| formula | functional | remark | fragmentation energy at 0 K [eV] |
|---|---|---|---|
| Mn(NH2)(CO)3⁺ → Mn(CO)3⁺ + NH2 (gas phase) | ωB97M-V//ωB97X-D3(BJ) | not checked against measurements; unsure, as CCSD(T) disagrees; a ground state's spin is unsure | 2.86 |
| the gas-phase dissociation Si(NMe2)(OMe)3⁺ → Si(OMe)3 + NMe2⁺ (rearranged) | ωB97M-V//ωB97X-D3(BJ) | not checked against measurements | 2.52 |
| unimolecular decomposition of the free PCl2(NiPr2) cation to Cl + PCl(NiPr2)⁺ | ωB97M-V//ωB97X-D3(BJ) | not checked against measurements; the ion is at best metastable | 1.47 |